Within r²SCAN molecular dynamics, one impact of a neutral 15 eV He atom on bare W(100) (incident along the normal, on a line that passes 1.86 Å from W at the top and 1.99 Å from W at the top, slab at 0 K, depths below the host's highest atom, negative above it) (remark: one trajectory, not a mean) is found to have a potential energy gain after 58.9 fs of 2.38 eV and a potential energy gain after 101.2 fs of 2.23 eV.
Within r²SCAN molecular dynamics, the recoil ejection of SiH from the surface of Si(110) with a monolayer of H in on-top sites (one per top-layer Si) (kick 25° from the outward normal at a random open azimuth to the group SiH as a whole, which has 3 Si-Si bonds to the surface and whose Si lies 1.22 Å below the highest atom, 1.25 nm² cell at 0 K, one trajectory after a recoil of 11.61 eV) is found to have a potential energy gain after 66.26 fs of 7.71 eV, a potential energy gain after 81.82 fs of 8.11 eV and a potential energy gain after 100.91 fs of 7.74 eV.
Within r²SCAN molecular dynamics, one impact of a neutral 4 eV Xe atom on clean Pt(111) (incidence angle 45° from the surface normal, impact parameters 0.92 and 1.05 Å to two top-layer Pt atoms, slab at 0 K, depth measured from the topmost host atom, positive inward) (remark: one trajectory, not a mean) is found to have a potential energy gain after 154.1 fs of 1.95 eV, a potential energy gain after 178.1 fs of 1.12 eV, a potential energy gain after 214.1 fs of 1.20 eV, a potential energy gain after 250.1 fs of 1.05 eV, a potential energy gain after 322.1 fs of 0.78 eV and a potential energy gain after 358.1 fs of 0.67 eV.
Within r²SCAN molecular dynamics, one impact of a neutral 25 eV Ar atom on clean Mo(110) (perpendicular impact on a slab at 0 K, lateral offsets of 0.87 Å from an uppermost Mo and 0.84 Å from Mo lying 2.1 Å below the top, depth positive below the highest host atom) (remark: one trajectory, not a mean) is found to have a potential energy gain after 1.2 fs of -0.03 eV, a potential energy gain after 7.1 fs of -0.01 eV, a potential energy gain after 13 fs of 0.18 eV, a potential energy gain after 19 fs of 1.19 eV, a potential energy gain after 25.3 fs of 7.80 eV and a potential energy gain after 30 fs of 14.71 eV.
Within r²SCAN molecular dynamics, the recoil ejection of SiH from the surface of Si0.5Ge0.5(100)-(2×1), with one H on each dimer atom (kick along the outward normal to the group SiH as a whole, which has 3 Si-Ge bonds to the surface and whose Si lies 1.47 Å below the highest atom, 1.22 nm² cell at 0 K, one trajectory after a recoil of 8.318 eV) is found to have a potential energy gain after 86.1 fs of 6.24 eV, a potential energy gain after 107.34 fs of 6.57 eV and a potential energy gain after 138.43 fs of 6.82 eV.
The recoil ejection of O from the surface of rearranged form of amorphous SiO2 with OH (O atom 1.59 Å below the topmost atom, with 2 O-Si bonds to the surface, 12.58 eV recoil along the outward surface normal, 1.45 nm² cell, 0 K, single trajectory) was studied in r²SCAN molecular dynamics (remark: a learned potential made the glass), where its potential energy gain after 56.79 fs equals 10.29 eV, its potential energy gain after 68.79 fs equals 9.98 eV, its potential energy gain after 82.29 fs equals 9.89 eV and its potential energy gain after 94.29 fs equals 9.59 eV.
Within r²SCAN molecular dynamics, one impact of a neutral 36 eV Ar atom on (0001) surface of graphite (incidence along the surface normal, impact parameters of 0.70 Å and 0.72 Å with respect to two first-layer C atoms, surface temperature 0 K, depth counted downward from the top host atom) (remark: one trajectory, not a mean) is found to have a potential energy gain after 1 fs of -0.02 eV, a potential energy gain after 5.9 fs of 0.31 eV, a potential energy gain after 10.9 fs of 3.00 eV, a potential energy gain after 16.4 fs of 12.40 eV, a potential energy gain after 19 fs of 16.78 eV and a potential energy gain after 25.4 fs of 19.23 eV.
Within r²SCAN molecular dynamics, the recoil ejection of Ru from the surface of clean Ru(0001) (outermost Ru atom (9 Ru–Ru bonds to the surface) given a recoil energy of 8.643 eV along the outward normal, 0.76 nm² cell, 0 K, single trajectory) is found to have a potential energy gain after 14.32 fs of 1.03 eV, a potential energy gain after 26.45 fs of 2.02 eV, a potential energy gain after 42.33 fs of 3.34 eV, a potential energy gain after 60.51 fs of 4.81 eV, a potential energy gain after 78.39 fs of 5.94 eV and a potential energy gain after 104.54 fs of 6.88 eV.